Compound, Case, Method, Remark, Result
bare Cu2O(111), "surface O atom (bonded to H and 3 Cu; donating an H bond to O; 0.4 Å below the adsorbate-free surface's top heavy atom) beside reacted 2,2,6,6-tetramethyl-3,5-heptanedione (enol) (split into C11H19O2 (on Cu) and H (on O)), coverage 0.81 per nm²", r2SCAN ΔSCF on r2SCAN+rVV10 geometries, "its lab check passed, but had no case like this; another termination may be more stable; the surface is metastable, as it has a lower form; includes a rearrangement of the slab; other products may be lower", "binding energy Eb of the oxygen 1s level with respect to the vacuum level of the surface without adsorbates (calibrated to one measured line) 537.65 eV; ΔEB(O 1s) relative to the substrate line 1.92 eV; O 1s XPS shift due to initial-state effects, measured from the substrate's own peak 0.84 eV; final-state contribution to the O 1s core-level shift relative to the substrate peak 1.08 eV"
OH-terminated β-Ga2O3(010) with 5.8 terminal and 5.8 bridging hydroxyls per nm², "O atom (in C4H10GaO3; bonded to C and O) of the adsorbed product of the step O-GaEt2* + O3 → O-GaEt(CH2CH2-OOOH)* (earlier: GaEt3 binds at O-H and loses Et as C2H6), coverage = 0.73/nm2", HSE06 ΔSCF on r2SCAN+rVV10 geometries, "its lab check passed, but had no case like this; the product may have lower forms; less sure, as electrons probably drifted into a level that the hole pulls down", binding energy Eb of the oxygen 1s level with respect to the vacuum level of the surface without adsorbates (calibrated to one measured line) 538.76 eV; ΔEB(O 1s) relative to the substrate line 3.00 eV
bare α-Al2O3 (1-102) substrate, "surface O atom (bonded to H and 3 Al; donating an H bond to S; 0.1 Å above the adsorbate-free surface's top heavy atom) beside reacted EtSH (split into C2H5S (on Al) and H (on O)), coverage = 0.82/nm2", r2SCAN ΔSCF on r2SCAN+rVV10 geometries, "its lab check passed, but had no case like this; other products may be lower", "binding energy Eb of the oxygen 1s level with respect to the vacuum level of the surface without adsorbates (calibrated to one measured line) 537.38 eV; ΔEB(O 1s) relative to the substrate line 1.36 eV; O 1s XPS shift due to initial-state effects, measured from the substrate's own peak 1.17 eV; final-state contribution to the O 1s core-level shift relative to the substrate peak 0.19 eV"
bare Cu(111), "O atom (bonded to C; one of 6 alike) of intact adsorbed dicobalt hexacarbonyl tert-butylacetylene, coverage 0.67 per nm²", r2SCAN ΔSCF on r2SCAN+rVV10 geometries, "its lab check passed, but had no case like this; partly dissociated, with a bond stretched by over 18%", BE(O 1s) relative to the Fermi edge with single-line experimental calibration 531.62 eV
"monoclinic HfO2(001) after fluorination, with 7.6 F atoms/nm² in bridge sites", "surface O atom (bonded to 2 Hf, and to Al of the adsorbate; 0.2 Å below the adsorbate-free surface's top heavy atom) beside intact adsorbed AlCl3, coverage = 0.95/nm2", HSE06 ΔSCF on r2SCAN+rVV10 geometries, "its lab check passed, but had no case like this; one of several forms of this termination; the surface is metastable, as it has a lower form", binding energy Eb of the oxygen 1s level with respect to the vacuum level of the surface without adsorbates (calibrated to one measured line) 536.86 eV; ΔEB(O 1s) relative to the substrate line 0.38 eV
"o-phase Hf0.5Zr0.5O2 MIM stack (TiN(111) electrodes, O excess of 5.6 atoms nm⁻²)", O atom (bonded to 1 Ti at 1.91 Å and 2 Zr at 2.01 to 2.13 Å; 2.5 Å from the defect's centre; 1.9 Å into the orthorhombic Hf0.5Zr0.5O2 from the electrode's outer plane that the polarization points away from) at interstitial O (1.5 Å into the orthorhombic Hf0.5Zr0.5O2 from the electrode's outer plane that the polarization points away from) in a stack, r2SCAN ΔSCF, atoms' shifts narrowly missed their lab check; one small model of the interface; the oxide has a head-to-head domain wall; includes a wider rearrangement of the stack; atoms move off their sites; the oxide's binding energies are probably too high, "O 1s XPS peak position in binding energy (EF = 0, calibrated to one measured peak) 530.17 eV"
a-Ta2O5 (4.7 OH/nm²), "surface O atom (bonded to 2 Ta, and to Hf of the adsorbate; 1.9 Å below the adsorbate-free surface's top heavy atom) beside reacted Hf(NMe2)4 (turned into C8H26HfN4 (with H2 from the slab, on O)), coverage = 0.79/nm2", r2SCAN ΔSCF on r2SCAN+rVV10 geometries, "its lab check passed, but had no case like this; one small patch, and a learned potential made the glass; the surface is metastable, as it has a lower form; other products may be lower", "binding energy Eb of the oxygen 1s level with respect to the vacuum level of the surface without adsorbates (calibrated to one measured line) 535.23 eV; ΔEB(O 1s) relative to the substrate line -0.01 eV; O 1s XPS shift due to initial-state effects, measured from the substrate's own peak -0.08 eV; final-state contribution to the O 1s core-level shift relative to the substrate peak 0.07 eV"
hydroxylated MgO(111) surface with 13.1 bridging OH groups per nm², "surface O atom (bonded to H and Mg, and to Si of the adsorbate; donating an H bond to O; 0.7 Å above the adsorbate-free surface's top heavy atom) beside intact adsorbed SiH2Cl2, coverage = 1.09/nm2", r2SCAN ΔSCF on r2SCAN+rVV10 geometries, "its lab check passed, but had no case like this; at best metastable, as a reacted form is lower; a bond of the surface opens", "binding energy Eb of the oxygen 1s level with respect to the vacuum level of the surface without adsorbates (calibrated to one measured line) 535.46 eV; ΔEB(O 1s) relative to the substrate line 3.23 eV; O 1s XPS shift due to initial-state effects, measured from the substrate's own peak 2.85 eV; final-state contribution to the O 1s core-level shift relative to the substrate peak 0.38 eV"
hydroxylated monoclinic ZrO2(-111) surface (4.5 bridging OH/nm²), "surface O atom (bonded to H and Zr, and to Zr of the adsorbate; 0.2 Å above the adsorbate-free surface's top heavy atom) beside the adsorbed product of the step (O)2Zr(NEtMe)2* + H2O → (O)2Zr(NEtMe)(OH)* + HNEtMe (earlier: Zr(NEtMe)4 binds at O-H and loses NEtMe as HNEtMe, then the grafted group loses NEtMe as HNEtMe to another O-H), coverage = 0.75/nm2", PBEsol ΔSCF on r2SCAN+rVV10 geometries, "its lab check passed, but had no case like this; the product may have lower forms", binding energy Eb of the oxygen 1s level with respect to the vacuum level of the surface without adsorbates (calibrated to one measured line) 536.13 eV; ΔEB(O 1s) relative to the substrate line 1.30 eV
amorphous Al2O3 sandwiched between two Pt(111) electrodes, mean line of the regular O atoms 3 to 5.5 Å from the metal in the amorphous Al2O3 in a stack, r2SCAN ΔSCF, one small model of the interface; the oxide's binding energies are probably too high, "O 1s XPS peak position in binding energy (EF = 0, calibrated to one measured peak) 530.58 eV"
"OH/H-terminated Si0.5Ge0.5(100) (OH on Si and H on Ge of each dimer, alternating sides along the row)", "surface O atom (bonded to H, and to Si of the adsorbate; accepting an H bond from O; 1.4 Å above the adsorbate-free surface's top heavy atom) beside reacted Si2H6 (split into SiH3 (on Si) and H4OSi (with OH from the slab, with no bond to the surface)), coverage = 0.82/nm2", r2SCAN ΔSCF on r2SCAN+rVV10 geometries, "its lab check passed, but had no case like this; one random arrangement of the alloy; other products may be lower", binding energy Eb of the oxygen 1s level with respect to the vacuum level of the surface without adsorbates (calibrated to one measured line) 537.40 eV
β-Si3N4(0001) surface with 6.0 NH2 and 6.0 NH groups per nm², "O atom (in a molecule with no bond to the surface; bonded to H and C; donating an H bond to O) of intact adsorbed 2,2,6,6-tetramethyl-3,5-heptanedione (enol), coverage = 0.67/nm2", PBEsol ΔSCF on r2SCAN+rVV10 geometries, "its lab check passed, but had no case like this", binding energy Eb of the oxygen 1s level with respect to the vacuum level of the surface without adsorbates (calibrated to one measured line) 537.65 eV
"hydroxylated wurtzite ZnO(10-10) with 3.0 on-top OH, 3.0 μ-OH and 3.0 H2O per square nanometre", "O atom (in C5HF6O2; bonded to C, and to Zn of the surface) of reacted hexafluoroacetylacetone (enol) (split into C5HF6O2 (on Zn) and H (on O)), coverage = 0.75/nm2", r2SCAN ΔSCF on r2SCAN+rVV10 geometries, "its lab check passed, but had no case like this; other products may be lower", "binding energy Eb of the oxygen 1s level with respect to the vacuum level of the surface without adsorbates (calibrated to one measured line) 536.63 eV; ΔEB(O 1s) relative to the substrate line 1.68 eV; O 1s XPS shift due to initial-state effects, measured from the substrate's own peak 0.86 eV; final-state contribution to the O 1s core-level shift relative to the substrate peak 0.82 eV"
Mo(110) (clean surface), "O atom (bonded to H and C, and to Mo of the surface) of intact adsorbed 2,2,6,6-tetramethyl-3,5-heptanedione (enol), coverage = 0.65/nm2", RPBE ΔSCF on r2SCAN+rVV10 geometries, "its lab check passed, but had no case like this", BE(O 1s) relative to the Fermi edge with single-line experimental calibration 533.52 eV
"hydroxylated hexagonal La2O3(0001), with 10.0 OH per nm²", "surface O atom (bonded to H and 2 La, and to Al of the adsorbate; donating an H bond to O; 0.2 Å above the adsorbate-free surface's top heavy atom) beside the adsorbed product of the step O-H* + AlMe2Cl → O-AlMeCl* + CH4, coverage 0.83 per nm²", PBEsol ΔSCF on r2SCAN+rVV10 geometries, "its lab check passed, but had no case like this; one of several forms of this termination; the surface is metastable, as it has a lower form; the product may have lower forms; a little less sure, as it converged slowly", binding energy Eb of the oxygen 1s level with respect to the vacuum level of the surface without adsorbates (calibrated to one measured line) 535.19 eV
α-cristobalite SiO2(101) with 4.9 single silanols per nm², "surface O atom (bonded to H and Si, and to Hf of the adsorbate; 0.1 Å above the adsorbate-free surface's top heavy atom) beside the adsorbed product of the step O-Hf(NEtMe)3* + HCOOH → O-Hf(NEtMe)2(O2CH)* + HNEtMe (earlier: Hf(NEtMe)4 binds at O-H and loses NEtMe as HNEtMe), coverage 0.61 per nm²", r2SCAN ΔSCF on r2SCAN+rVV10 geometries, "its lab check passed, but had no case like this; the product may have lower forms", "binding energy Eb of the oxygen 1s level with respect to the vacuum level of the surface without adsorbates (calibrated to one measured line) 539.59 eV; ΔEB(O 1s) relative to the substrate line 1.61 eV; O 1s XPS shift due to initial-state effects, measured from the substrate's own peak 1.33 eV; final-state contribution to the O 1s core-level shift relative to the substrate peak 0.28 eV"
(001)-oriented monoclinic HfO2 between (001)-oriented Ti3AlC electrodes, O atom (bonded to 3 Hf at 2.01 to 2.22 Å; 2.9 Å from the defect's centre; 4.8 Å into the monoclinic HfO2(001) from the electrode's outer plane) at Cl on O's site (2.2 Å into the monoclinic HfO2(001) from the electrode's outer plane) in a stack, PBEsol ΔSCF on r2SCAN geometries, atoms' shifts narrowly missed their lab check; one small model of the interface; the stack's own moments are left out; the oxide's binding energies are probably too high, "O 1s XPS peak position in binding energy (EF = 0, calibrated to one measured peak) 531.45 eV"
"hydroxylated rutile SnO2(110), with 4.7 terminal OH and 4.7 bridging OH per nm²", "surface O atom (bonded to 2 Sn, and to Zn of the adsorbate; 0.7 Å below the adsorbate-free surface's top heavy atom; one of 2 alike) beside the adsorbed product of the step O-H* + O-ZnEt* → (O)2Zn* + C2H6 (earlier: ZnEt2 binds at O-H and loses Et as C2H6), coverage 0.78 per nm²", PBEsol ΔSCF on r2SCAN+rVV10 geometries, "its lab check passed, but had no case like this; the product may have lower forms", binding energy Eb of the oxygen 1s level with respect to the vacuum level of the surface without adsorbates (calibrated to one measured line) 535.46 eV; ΔEB(O 1s) relative to the substrate line -0.48 eV
amorphous InGaZnO4 with 6.9 OH per nm², "surface O atom (bonded to Ga and In, and to Ga of the adsorbate; 0.4 Å below the adsorbate-free surface's top heavy atom; one of 2 alike) beside the adsorbed product of the step O-H* + O-GaEt2* → (O)2GaEt* + C2H6 (earlier: GaEt3 binds at O-H and loses Et as C2H6), coverage 0.86 per nm²", r2SCAN ΔSCF on r2SCAN+rVV10 geometries, "its lab check passed, but had no case like this; one small patch, and a learned potential made the glass; the surface is metastable, as it has a lower form; the product may have lower forms", "binding energy Eb of the oxygen 1s level with respect to the vacuum level of the surface without adsorbates (calibrated to one measured line) 535.21 eV; ΔEB(O 1s) relative to the substrate line 0.66 eV; O 1s XPS shift due to initial-state effects, measured from the substrate's own peak 0.29 eV; final-state contribution to the O 1s core-level shift relative to the substrate peak 0.37 eV"
bare W(110), "O atom (bonded to C, and to 2 W of the surface; one of 2 alike) of intact adsorbed CoCp(CO)2, coverage 0.88 per nm²", PBEsol ΔSCF on r2SCAN+rVV10 geometries, "its lab check passed, but had no case like this; at best metastable, as a reacted form is lower", BE(O 1s) relative to the Fermi edge with single-line experimental calibration 531.51 eV
bare bixbyite Y2O3(111), "surface O atom (bonded to H and 3 Y; 0.2 Å above the adsorbate-free surface's top heavy atom) beside reacted EtOH (split into C2H5O (on Y) and H (on O)), coverage 0.52 per nm²", PBEsol ΔSCF on r2SCAN+rVV10 geometries, "its lab check passed, but had no case like this; other products may be lower", binding energy Eb of the oxygen 1s level with respect to the vacuum level of the surface without adsorbates (calibrated to one measured line) 536.53 eV; ΔEB(O 1s) relative to the substrate line 2.49 eV
clean anatase-TiO2(101) slab, "surface O atom (bonded to 2 Ti, and to Hf of the adsorbate; level with the adsorbate-free surface's top heavy atom; one of 2 alike) beside intact adsorbed HfCl4, coverage = 0.86/nm2", HSE06 ΔSCF on r2SCAN+rVV10 geometries, "its lab check passed, but had no case like this", binding energy Eb of the oxygen 1s level with respect to the vacuum level of the surface without adsorbates (calibrated to one measured line) 535.86 eV; ΔEB(O 1s) relative to the substrate line 0.21 eV
bare Ru(0001), "O atom (bonded to C, and to Ru of the surface; one of 2 alike) of intact adsorbed Co(CO)3(NO), coverage 0.99 per nm²", PBEsol ΔSCF on r2SCAN+rVV10 geometries, "its lab check passed, but had no case like this; partly dissociated, with a bond stretched by over 18%", BE(O 1s) relative to the Fermi edge with single-line experimental calibration 531.16 eV
Rh(111) (clean surface), "O atom (bonded to C; O-C 1.15 Å; one of 2 alike) of intact adsorbed dicobalt hexacarbonyl tert-butylacetylene, coverage = 1.01/nm2", RPBE ΔSCF on r2SCAN+rVV10 geometries, "its lab check passed, but had no case like this; partly dissociated, with a bond stretched by over 18%; at best metastable, as a reacted form is lower; a charge-transfer final state, so the main line may lie higher", BE(O 1s) relative to the Fermi edge with single-line experimental calibration 532.07 eV
bare RuAl(110) surface, "O atom (bonded to H and C, and to Ru of the surface) of intact adsorbed phenol, coverage = 1.00/nm2", r2SCAN ΔSCF on r2SCAN+rVV10 geometries, "its lab check passed, but had no case like this", BE(O 1s) relative to the Fermi edge with single-line experimental calibration 533.48 eV
Ni(111) (clean surface), "O atom (in C6H5CoO; bonded to C, and to Ni of the surface) of the adsorbed product of the step CoCp(CO)2 → Co(C5H5)(CO)* + CO*, coverage = 1.20/nm2", RPBE ΔSCF on r2SCAN+rVV10 geometries, "its lab check passed, but had no case like this; the product may have lower forms", BE(O 1s) relative to the Fermi edge with single-line experimental calibration 530.84 eV
clean Ge(100)-p(2×2) with buckled dimers, "O atom (bonded to H and C) of intact adsorbed CF3COOH, coverage = 0.78/nm2", PBEsol ΔSCF on r2SCAN+rVV10 geometries, -, binding energy Eb of the oxygen 1s level with respect to the vacuum level of the surface without adsorbates (calibrated to one measured line) 537.42 eV